{"formula": "NiAl intermetallic", "sg": "R-3m, #166", "case": "neutral H_i, biaxially strained by +1.6% in the (0001) plane ({111} in cubic notation), cell of 32 atoms", "xc": "GGA-PBE", "displacement d_max of the most displaced host atom [angstrom]": 0.066}